| crystal | symmetry | theory | direction-averaged plasma frequency [eV] |
|---|---|---|---|
| tetragonal Cs$_{3}$Cd$_{4}$As$_{4}$ (cesium cadmium arsenide) | No. 139 | r2SCAN, from the Fermi surface | 1.81 |